zinc-blende GaAs [F-43m], Nb on Ga's site, in its lowest form at each charge
functional: HSE06
relaxation volume (charge +1, Fermi level at the valence band top): 9.0 Å³
relaxation volume (charge +1, Fermi level at the conduction band bottom): 27.7 Å³
slope of the formation energy with tensile biaxial strain in the (001) plane (charge +1, Fermi level at the valence band top, minimum over orientations): -56 meV/%
slope of the formation energy with tensile biaxial strain in the (001) plane (charge +1, Fermi level at the valence band top, maximum over orientations): -27 meV/%
slope of the formation energy with tensile strain under uniaxial stress along [110] (charge +1, Fermi level at the valence band top, minimum over orientations): -28 meV/%
slope of the formation energy with tensile strain under uniaxial stress along [110] (charge +1, Fermi level at the valence band top, maximum over orientations): -13 meV/%

BP [F-43m], Sc substituting for B at the (111) coherent twin boundary, a rotation twin, charge 0
functional: r2SCAN (VASP)
relaxation volume (far from the fault): 17.4 Å³